Q: What does hybrid DFT (HSE06) give for a vacancy of Ge next to interstitial F in diamond-cubic Ge (Fd-3m) (at the measured lattice, charge 0, spin 1/2, about Cs symmetry, nucleus: Ge with 3 Ge at 2.43 to 2.46 Å and 1 F at 2.80 Å, with the most spin) (remark: sensitive to the k-mesh; the isotropic part lacks core polarization)?
A: The principal ⁷³Ge hyperfine value (smallest in size) is -170 MHz, the principal ⁷³Ge hyperfine value (middle in size) is -171 MHz and the principal ⁷³Ge hyperfine value (largest in size) is -239 MHz.

Task: estimate the r²SCAN + T-matrix result for interstitial Ar in diamond cubic Si (Fd-3m) (neutral) (remark: not checked against measurements).
Answer: lowest resonant phonon-scattering frequency (sharp or broad, from the scattering phase shifts) 7.5 THz

Task: estimate the harmonic transition-state theory on RPBE//rev-vdW-DF2 result for the reaction Si3H8* → SiH3SiH2* + SiH3* on Si-terminated C54-TiSi2(111) precovered with 3.7 N(CH3)2 per nm² (1.36 nm² cell) (remark: the layer rearranges into a higher form than its reference, and a lower one may exist; a lower path, on which other bonds change too, may exist; any barrier to entering the layer is left out).
Answer: log10 of the reaction probability per collision from the gas (300 °C, if the layer doesn't block it) -28.9

Q: What does r²SCAN ΔSCF on HSE06 geometries give for a Hf atom (bonded to 6 O at 1.97 to 2.73 Å; 2.1 Å from the defect's centre; 4.8 Å into the amorphous HfO2 from the other interface) at an O vacancy (charge +1; spin moment 1 μB; 5.5 Å into the amorphous HfO2 from the interface) in a stack of amorphous HfO2 on amorphous SiO2 (remark: atoms' shifts narrowly missed their lab check; one small model of the interface; the mean of any spin-split line; the frozen core made Hf's shifts 21% too large in test molecules)?
A: The core-level Hf 4f binding-energy shift (relative to the mean line inside the amorphous HfO2 without the defect) is -0.60 eV.

Task: estimate the hybrid DFT (HSE06) result for N on C's site with added H near the interface of nitrided SiO2 on the polar faces of 4H-SiC (4H-SiC (0001) Si-face/SiO2 after nitridation, interface 1, 3.8 Å into the 4H-SiC) (remark: one site in one model; not checked against measurements).
Answer: binding energy (positive if bound) relative to a free H atom (charge 0 before and after) 2.32 eV, binding energy (positive if bound) relative to a free H atom (Fermi level at mid-gap of 4H-SiC) 0.50 eV and binding energy (positive if bound) relative to a free H atom (Fermi level at the CBM of 4H-SiC) 2.07 eV

Task: estimate the DD-PBE0 on HSE06 geometries result for the La(Hf)-Cu(i) complex in monoclinic hafnia (P2_1/c, no. 14) (charge -1, spin 1/2, about C1 symmetry, nucleus: Hf with 7 O at 2.10 to 2.26 Å and 1 Cu at 2.69 Å, 2.69 Å from the atom with the most spin) (remark: this charge is never the stable one).
Answer: net spin on the atom (in its Voronoi cell) 0.105 electrons

Q: What does r²SCAN ΔSCF on r²SCAN+rVV10 geometries give for a C atom (in C8H13Pt; bonded to H and 2 C; C-C 1.37 to 1.45 Å) of reacted Pt(MeCp)Me3 (split into C8H13Pt (on Ge and Si) and CH3 (on Si)) on bare Si0.5Ge0.5(100), with buckled dimers (p(2×2)) (coverage 0.82 per nm²) (remark: not checked against measurements; one random arrangement of the alloy; other products may be lower; less sure, as electrons probably drifted into a level that the hole pulls down)?
A: The core-level C 1s binding-energy shift (relative to C bonded to H, 2 C and Pt in gaseous Pt(MeCp)Me3, a mean over 2 such atoms) is -1.00 eV and the final-state (screening) part of the C 1s shift (relative to C bonded to H, 2 C and Pt in gaseous Pt(MeCp)Me3, a mean over 2 such atoms) is -1.99 eV.

Task: estimate the r²SCAN+rVV10 result for an antiparallel CdCl2/HfSe2 heterobilayer with AbC AcB stacking (CdCl2 on top) (site order bottom to top, uppercase = anion, coherently strained layers) (remark: not checked against measurements).
Answer: interlayer spacing between the facing atomic planes 3.097 Å, electrostatic potential step (vacuum above minus below) 51.9 mV, interlayer shear mode of rigid layers 15.0 cm-1, interlayer breathing mode of rigid layers 29.5 cm-1 and electron transfer from the lower layer to the upper -1.29 ×10¹² cm⁻²

Q: What does PBEsol on r²SCAN geometries give for vacancy-mediated migration of lanthanum in cubic ruthenium monosilicide (Pm-3m, no. 221) (Si sublattice, paired with V_Si, rich limits at the elemental references or the onset of spontaneous vacancy formation, other compounds not considered) (remark: the same calculation in r2SCAN missed its lab check; diffusion in real samples may be far faster)?
A: The activation energy of diffusion with equilibrium vacancies (Ru-rich) is 1.58 eV and the activation energy of diffusion with equilibrium vacancies (Si-rich) is 2.50 eV.

Task: estimate the ωB97M-V/SMD//B3LYP-D4 result for the intermediate in the aqueous oxidation of the Si-Si bond of SiHF2-SiH3 (a cluster model of silicon) by H2O2 with HF (3 further explicit waters, etchant at 1 mol/L, its parts already together, multistep oxidation; at this point: adduct).
Answer: Si-Si Wiberg bond order (bond to the leaving group) 0.92, intrinsic atomic orbital charge on the central Si 1.30 e, intrinsic atomic orbital charge on the leaving Si 0.31 e and Si-O Wiberg bond order (new bond) 0.42

Q: What does hybrid DFT (HSE06) give for a near-interface V_Si at Al2O3/4H-SiC(0001) (in 4H-SiC at 0.8 Å from interface 1, the Si-face (0001) side contacting Al2O3, (3C, 1O)-coordinated site) (remark: one site in one model; a broken-symmetry spin state; this method missed its lab check)?
A: The isotropic C-13 hyperfine coupling of the atom with the most spin (charge state -1) is 109.4 MHz.

Task: estimate the LAK on r²SCAN geometries result for an O atom (bonded to 2 In and 1 Ga; to 2 In, 1 Ga and 1 Zn without the defect; 3.06 Å from the defect) at interstitial H (charge -1; as a hydroxyl; nearest metals Zn at 2.5 Å, Ga at 2.7 Å, Zn at 2.7 Å, In at 2.9 Å and In at 2.9 Å) in amorphous multicomponent oxide with In, Ga and Zn cations in a mole ratio of 2:1:3 (remark: such values missed their lab check; a learned potential made the glass; it may ionize in a larger cell; metals trap two of the electrons, and in HSE06 such forms are almost never as stable as charge +1; includes a lasting rearrangement of the glass).
Answer: quadrupole coupling C_Q of ¹⁷O 3.95 MHz